Calculated properties

PBEsol+SOC predicts that tetragonal DyNiSb<sub>2</sub> (#129) has an electronic density of states near the Fermi level (within about 0.2 eV) of 1.796 states/eV per atom, a largest local magnetic moment (spin contribution) of 4.517 μB and a magnitude of the largest atomic orbital magnetic moment of 2.709 μB.

PBEsol gives the Fe<sub>Mo</sub> defect in triclinic V<sub>3</sub>W<sub>3</sub>Mo (#2) (1 out of 4) an electronic density of states near the Fermi level (within about 0.4 eV) of 0.681 states/eV per atom.